{"compound": "(101) surface of α-cristobalite SiO2 with 4.9 Q³ silanols/nm²", "system": "band of the bend of OH bonded to Si (mixed with the Si-O stretch of OH bonded to Si; the lower in wavenumber of 2 such; one mode per cell) at the reacting site after the step Hf-O-H* + SiCl4 → Hf-O-SiCl3* + HCl (earlier: HfCl4 binds at O-H and loses Cl as HCl, then H2O replaces the grafted group's Cl with OH, releasing HCl (three times)), 1.6 nm² cell", "method": "rev-vdW-DF2", "remark": "such values missed their lab check in r2SCAN+rVV10; the product may have lower forms", "harm. freq. [cm^-1]": 881}
{"compound": "sp²-bonded amorphous BN", "system": "one HF molecule", "method": "transition-state theory on rev-vdW-DF2 on r²SCAN+rVV10 geometries", "remark": "not checked against measurements; the glass is a bond-switching model; may hold only below about 10^2 Pa; for the intact gas, which may also react with the glass; may be too low, as a cell with no path isn't counted; uncertain by an order of magnitude or more; a real film may be far more permeable; in some cells the gas reacts beyond the saddle", "log10 permeability in mol/(m s Pa) at 25 °C (dilute-gas limit, median of 2 cells)": -36.7}
{"compound": "HfCl4 adsorbed on fluorinated MgO(111), with 13.1 bridging F per nm²", "system": "coverage 1.09 per nm², intact", "method": "r²SCAN+rVV10", "closest nonbonded contact between adsorbate Hf and surface F [Å]": 3.57, "largest change in Hf-Cl bond length on adsorption [Å]": 0.002}
{"compound": "an O vacancy near the interface of Al2O3 on Al0.25Ga0.75N(0001)", "system": "1.1 Å into the amorphous Al2O3 from interface 2, the N face, (000-1), of Al0.25Ga0.75N against Al2O3, at a site bonded to 3 Al, Fermi level at the VBM of Al0.25Ga0.75N, against O2 molecules", "method": "hybrid DFT (HSE06)", "remark": "one site in one model; a nearby site is lower; a lower state of another sort isn't counted; a lower structure may be missing; not checked against measurements", "ΔEf, charge state +2 [eV]": 2.41}
{"compound": "TiN", "space_group": "No. 225", "system": "suspended (100)-oriented film, 1.91 nm in thickness,, 9 atomic layers", "method": "PBEsol on rescaled r²SCAN geometries", "Fermi-level DOS per atom [states/(eV atom)]": 0.388}
{"compound": "gaseous TeBr4", "system": "name: tellurium tetrabromide", "method": "binary-encounter-Bethe (BEB) theory on Hartree-Fock orbitals with an ωB97M-V threshold", "remark": "not checked against measurements", "total electron ionization cross section at 10 eV [Å²]": 0.103, "total electron ionization cross section at 12 eV [Å²]": 1.00, "total electron ionization cross section at 15 eV [Å²]": 4.06, "total electron ionization cross section at 20 eV [Å²]": 9.31, "total electron ionization cross section at 30 eV [Å²]": 15.4, "total electron ionization cross section at 50 eV [Å²]": 19.5}
{"compound": "monoclinic (P21/c) ZrO2 with Si on 12.5% of the cation sites, with the dopants clustered on neighbouring sites", "system": "stress-free, Zr28Si4O64 cell", "method": "r²SCAN+rVV10", "remark": "the monoclinic phase is strongly distorted", "beta angle of the monoclinic unit cell [°]": 97.6, "volume per cation [Å^3]": 34.56}
{"compound": "amorphous InGaZnO4 cooled from the melt at 3 K/ps", "system": "Zn atom (neighbours O at 1.87, 1.92, 1.98 and 2.04 Å; nearest metal Zn at 3.11 Å), defect-free, quenched sample 5", "method": "DFT (r2SCAN)", "remark": "not checked against measurements; a learned potential made the glass", "Zn 1s BE shift (initial state only) vs. mean Zn BE of the defect-free film [eV]": -0.60}
{"compound": "clean p(2×2)-reconstructed Ge(100) surface with asymmetric (buckled) dimers after uptake of 7.8 F atoms/nm²", "system": "1.28 nm² cell", "method": "HSE06//r²SCAN+rVV10", "remark": "a rebuilt layer, which a real surface needn't reach; r2SCAN+rVV10 missed its lab check on level shifts", "vacuum level shift relative to the unmodified surface, referenced to the electrostatic potential deep in the slab [eV]": 2.10}
{"compound": "silicon–tellurium neutral-atom pair in isolation", "system": "lowest electronic state found, relative to the separate atoms", "method": "scalar-relativistic Hartree-Fock", "remark": "not checked against measurements", "two-body interaction energy at 0.25 Å separation [eV]": 7776.5, "two-body interaction energy at 0.3 Å separation [eV]": 5193.8, "two-body interaction energy at 0.35 Å separation [eV]": 3601.0, "two-body interaction energy at 0.4 Å separation [eV]": 2538.5, "two-body interaction energy at 0.45 Å separation [eV]": 1838.7, "two-body interaction energy at 0.5 Å separation [eV]": 1369.3}
{"compound": "F-terminated Si(100)-(2×1) (one F per dimer atom)", "system": "etch step (*Si)2(*SiF)SiF + H2O(g) → (*Si)2(*SiF)Si(OH) + HF(g) (H2O replacing F), 1.18 nm² cell", "method": "RPBE//r²SCAN+rVV10", "remark": "r2SCAN+rVV10 missed its lab check on barriers", "barrier height ΔE‡ above the adsorbed pre-reaction complex [eV]": 1.12, "ΔE‡ measured from the separated reactants [eV]": 1.06, "reverse activation energy relative to the adsorbed products [eV]": 0.82}
{"compound": "2H-WS2", "system": "cadmium atom occupying a tungsten lattice site (CdW)", "method": "hybrid DFT (HSE06)", "shortest Cd–S bond length, q = 0 [Å]": 2.57, "cadmium displacement from the lattice site in the 0 charge state [Å]": 0.13, "shortest Cd–S bond length, q = -1 [Å]": 2.57, "cadmium displacement from the lattice site in the -1 charge state [Å]": 0.07, "shortest Cd–S bond length, q = -2 [Å]": 2.56, "cadmium displacement from the lattice site in the -2 charge state [Å]": 0.04}
{"compound": "parallel bilayer of H-WTe2 on H-MoTe2 in AbA CaC stacking", "system": "sites lettered from the bottom, anions in capitals, strained to a common lattice", "method": "rev-vdW-DF2", "remark": "not checked against measurements", "absolute VBM position (referenced to the vacuum above) [eV]": -4.917, "conduction band minimum relative to the top vacuum level [eV]": -3.875}
{"compound": "hydrogenated amorphous silicon carbon nitride (SiCN:H) with 21 at.% H (model composition Si46N32C26H28)", "system": "reaction Si-C + NH3 → Si-NH2 + H-C of one molecule with one Si-C bond, at one 1.88 Å bond picked as typical, with the attacked Si bonded to 2 N and 2 C, and the leaving C to 1 H and 3 Si at angles of 109°, 114° and 116° to the bond", "method": "r²SCAN+rVV10", "remark": "barely checked against measurements; the glass is a bond-switching model; this glass's gap and easiest reactions may be those of defects; probably about 0.2 eV too low, to judge by coupled cluster on molecules", "transition-state energy relative to the gas-phase molecule and pristine glass [eV]": 1.05, "barrier height from the molecule's lowest-energy configuration adjacent to the bond [eV]": 1.69}
{"compound": "the gas-phase dissociative ionization e⁻ + tmeda → (CH3)2NCH2CH2⁺ (rearranged) + NMe2 + 2 e⁻", "system": "parent molecule: tetramethylethylenediamine", "method": "B2GP-PLYP-D3(BJ)//ωB97X-D3(BJ)", "remark": "this method's mean absolute error is over its lab check's limit", "thermodynamic threshold energy at 0 K [eV]": 7.83}
{"compound": "gaseous SbFBr2⁻", "system": "doublet, anion of: dibromofluoroantimony", "method": "ωB97X-D3(BJ)", "zero-point energy [eV]": 0.074}